DFT results

PBEsol on rescaled r2SCAN geometries run on one additional F atom incorporated in an amorphous Ru37Ta37N26 matrix, mean over cells, without zero-point energy (remark: not checked against measurements; a most stable site has a host atom moved to another place, and a lower one may have been missed; a learned potential made the glass) finished: energy of solution per solute atom at the most favorable site with respect to gas-phase F2 = -3.08 eV
RPBE on rescaled r2SCAN geometries run on an extra Cl atom in amorphous Ti35Al15N50, in one cell, at the most stable site, with nearby atoms Ti 2.39, Ti 2.47, Ti 2.52, Al 2.71, N 2.72, Ti 2.90, Ti 2.95 Å away, without zero-point energy (remark: not checked against measurements; a most stable site has a host atom moved to another place, and a lower one may have been missed; a learned potential made the glass) finished: energy of solution per solute atom at the most favorable site with respect to gas-phase Cl2 = -0.59 eV